First-principles data

Task: estimate the PBEsol result for MgZn3TeSe3 (space group Pm, No. 6).
Answer: effective mass of electrons 0.11 m_e

Task: estimate the r2SCAN result for SrLa2O2F4 (space group I4/mmm, No. 139).
Answer: effective mass of electrons 0.76 m_e

Task: estimate the r2SCAN result for CaBi2SO3 (space group Cm).
Answer: effective mass of electrons 0.48 m_e

Task: estimate the optB88-vdW result for Zr4N4At3Br (space group Fmm2).
Answer: effective mass of electrons 0.42 m_e

Q: What does mBJ give for YGeNO2 (space group Imma)?
A: The effective mass of electrons is 0.73 m_e.

Task: estimate the r2SCAN result for Ca3PBr3 (space group Pm-3m, No. 221).
Answer: effective mass of electrons 0.42 m_e

Q: What does HSE06 give for Tl2TeCl2Br4 (space group I4/m, No. 87)?
A: The effective mass of electrons is 0.62 m_e.

Q: What does EV93 give for MgCd2BiClI2 (space group Pm, No. 6)?
A: The effective mass of electrons is 0.15 m_e.

Q: What does r2SCAN+D3(BJ) give for RhAlBr6 (space group C2) (remark: doubtful)?
A: The effective mass of electrons is 1.58 m_e.

Task: estimate the optPBE-vdW result for AgCuGa2S2Te2 (space group C2, No. 5) (remark: doubtful: the gap is so narrow that the bands may be inverted).
Answer: effective mass of electrons 0.05 m_e

Task: estimate the HSE06+D3(BJ) result for ordered W0.75Mo0.25O2 (space group Pmm2, No. 25).
Answer: effective mass of electrons 0.54 m_e

Task: estimate the PBEsol result for Sr2CaTe3 (space group P-3m1, No. 164).
Answer: effective mass of electrons 0.33 m_e

Task: estimate the rVV10 result for TiSHI (space group R3m).
Answer: effective mass of electrons 1.33 m_e

Task: estimate the HSE06 result for Pb5HgS6 (space group P-3m1, No. 164).
Answer: effective mass of electrons 0.19 m_e

Task: estimate the rVV10 result for Na6AsPS8 (space group Pm, No. 6) (remark: doubtful).
Answer: effective mass of electrons 0.63 m_e

Q: What does r2SCAN+D3(BJ) give for Li2ZnScInSe4S (space group Cm)?
A: The effective mass of electrons is 0.45 m_e.

Q: What does PBEsol give for BaSrSeTe (space group R3m, No. 160)?
A: The effective mass of electrons is 0.37 m_e.

Q: What does r2SCAN give for BaSr4N2Se2 (space group C2/m, No. 12)?
A: The effective mass of electrons is 0.29 m_e.

Task: estimate the TASK result for KNaLiP (space group R3m, No. 160).
Answer: effective mass of electrons 0.35 m_e

Q: What does HLE17 give for BaBeGeO4 (space group Cm)?
A: The effective mass of electrons is 0.57 m_e.

Task: estimate the WC result for MgZn7SSe7 (space group P3m1, No. 156).
Answer: effective mass of electrons 0.12 m_e

Task: estimate the r2SCAN+D3(BJ)-ATM result for In4GaP4As (space group I-4m2).
Answer: effective mass of electrons 0.07 m_e

Task: estimate the r2SCAN result for Ag2In2TeS3 (space group C2).
Answer: effective mass of electrons 0.11 m_e

Task: estimate the MS-B86bl result for MgCd4Se2Te3 (space group I-4m2, No. 119).
Answer: effective mass of electrons 0.10 m_e